Simulation summary

α-silicon nitride, Bi on the Si site, Wyckoff position 6c, coordinated by 4 N at an average distance of 1.74 Å, most favourable growth conditions, Δμ_Bi = 0 eV and Δμ_Si = -1.6 eV relative to the elemental phases by r2SCAN with HSE06 band edges (remark: not converged with the cell's size; not checked against measurements) => formation energy at the VBM for charge state +1 4.58 eV, formation energy at the VBM for charge state -1 8.72 eV, formation energy at the VBM for charge state -2 14.26 eV, E$_{form}$ (E$_{F}$ at midgap) 5.66 eV
3C-SiC [F-43m], Cu on Si's site, in the growth that favours it most, with chemical potentials relative to the elements of 0 eV for Cu and -0.59 eV for Si by r2SCAN with HSE06 band edges (remark: not checked against measurements) => formation energy at the VBM for charge state 0 4.62 eV, formation energy at the VBM for charge state -1 6.21 eV, formation energy at the VBM for charge state -2 8.41 eV, E$_{form}$ (E$_{F}$ at midgap) 4.62 eV
Al$_{7}$N$_{8}$Sc [No. 8], interstitial Ru atom, ordered alloy, under the most favorable growth conditions for the defect, Δμ_Ru = 0 eV relative to the elemental phase by r2SCAN with HSE06 band edges (remark: a lower state may be missing; an unsure finite-size correction; not checked against measurements) => formation energy at the VBM for charge state +4 -0.24 eV, formation energy at the VBM for charge state +3 -0.34 eV, formation energy at the VBM for charge state +2 0.87 eV, E$_{form}$ (E$_{F}$ at midgap) 6.21 eV
zincblende boron nitride, interstitial Fe atom, best-case growth conditions for incorporation, μ_Fe = 0 eV with the elemental standard state as zero by r2SCAN with HSE06 band edges (remark: a lower state may be missing; not checked against measurements) => formation energy at the VBM for charge state +2 7.43 eV, formation energy at the VBM for charge state +1 10.07 eV, formation energy at the VBM for charge state 0 13.78 eV, formation energy at the VBM for charge state -1 18.43 eV, formation energy at the VBM for charge state -2 24.41 eV, E$_{form}$ (E$_{F}$ at midgap) 12.96 eV